formula	space group	system	method	ΔE_sub [eV]
Ruddlesden-Popper Sr2TiO4	I4/mmm	Ce substituting for Sr, 1 in 10	SevenNet-0 (machine-learned potential)	-0.61